First-principles data

| formula | symmetry | system | theory | remark | result | experimental value |
|---|---|---|---|---|---|---|
| rocksalt AlAs (001) | - | 10.5 Å film | r²SCAN | - | mean distance to the nearest neighbour 2.548 Å; distance between the film's outermost nuclei 8.166 Å; shortest distance between two atoms 2.516 Å | - |
| InSbTeSe2 | - | sheet | GGA-PBEsol | doubtful | ionization energy 5.0 eV | - |
| ordered Ge0.3Si0.7 | C2 | - | r²SCAN | - | lattice constant a 12.30 Å; lattice constant b 5.501 Å; lattice constant c 8.698 Å | - |
| ZrTiO4 | Pmma | (100) surface, 9.7 Å film | LDA+U | doubtful: it includes the strain energy of another functional's geometry | surface energy 1.2 J/m2 | - |
| MoSi6W2 (001) | C2/m | 8.9 Å film | r²SCAN | - | work function 4.0 eV | - |
| Li2PdH4 | I4/mmm | (101) surface, 11.0 Å film | DFT-LDA | - | calculated band gap 1.5 eV | - |
| AlCNbTi | P-6m2 | neutral v_C defect, 32-atom cell, from the pure elements | GGA-PBEsol | - | formation energy 3.2 eV | - |
| Ge3PbSi4Sn2 | Pm | - | GGA-PBE | - | volume 26 Å³/atom | - |
| O2Si | C2 | - | HSE06@PBE | - | calculated widest gap near the Fermi level 7.473 eV; calculated gap between filled and empty levels 7.473 eV | O2Si (amorphous, fused silica): band gap 8.9 eV |
| TaNbSe8 | P422 | (100) surface, 12.0 Å film | DFT-LDA | - | density of states within about 0.2 eV of the Fermi level 0.430 states/eV per atom | - |
| ZnGeO3 | Ibam | - | GGA-PBE | - | volume 14 Å³/atom | - |
| SSeSi | P3m1 | isolated sheet, 5 layers | PET-MAD-S 1.6+D3(BJ) (machine-learned potential) | - | cleavage energy 0.4 J/m2 | - |
| ordered Cd0.75Zn0.25S0.5Se0.5 | R3m | neutral v_S defect (next to 3 Cd and 1 Zn), 32-atom cell, from the pure elements | SevenNet-0 (machine-learned potential) | - | formation energy 2.4 eV | - |
| NiO6V2 | C2/m | - | rev-vdW-DF2 | - | net magnetic moment 0.2 μB/atom | - |
| ordered Mg0.5Zn0.5Se (11-20) | P3m1 | 6.1 Å film | SevenNet-l3i5 (machine-learned potential) | - | surface energy 0.4 J/m2 | - |
| ordered W0.5Mo0.5Si2 | - | (100) thin film, about 8 Å thick ({001} on the underlying tetragonal axes), with As for the outermost Si | WC | - | work function 4.7 eV | - |